First-principles data

Crystal; Symmetry; Case; Theory; Result; lab value
W-Ni-Al compound W2NiAl3; R-3m, #166; uniaxial strain ∥ [0001]: -1.5%; OFR2; "DOS within ~0.2 eV of EF 0.400 states/eV per atom; strain energy per atom 4.260 meV atom⁻¹; uniaxial normal stress (compression negative) -6.638 GPa"; -
ordered In0.5Ga0.5P0.5Sb0.5; Pmn21, #31; -; r²SCAN; atomic volume 26.9 A^3/atom; -
Pt-Cu-Au compound Pt2CuAu; I4/mmm, #139; lattice fixed to that of Pt2CuZn; WC; "DOS within ~0.2 eV of EF 1.034 states/eV per atom; mean Fermi velocity ⟨vF⟩ 3.407 10⁵ m/s"; -
Ca3MgO4 (calcium magnesium oxide); Pmmm, #47; -; MACE-MPA-0 (machine-learned potential); atomic volume 13.1 A^3/atom; -
La4Pt4SbP3; Imm2; on the lattice of La4Pt4SbAs3; HSE; DOS within ~0.4 eV of EF 0.274 states/eV per atom; -
stannite copper cadmium tin selenide; -; -; HSEsol; theoretical lowest direct bandgap 0.659 eV; band gap 0.89 eV (tetragonal)
KCd4Sb3; P4/mmm; -; GGA-PBEsol; "GH 4.94 GPa; VRH-averaged elastic modulus E 13.92 GPa; second-order elastic constant C11 49.48 GPa; second-order elastic constant C12 14.36 GPa; second-order elastic constant C13 18.50 GPa; second-order elastic constant C33 31.05 GPa"; -
LiLu2TaO6 (lithium lutetium tantalum oxide); P21/c, #14; -; r²SCAN; atomic volume 11.6 A^3/atom; -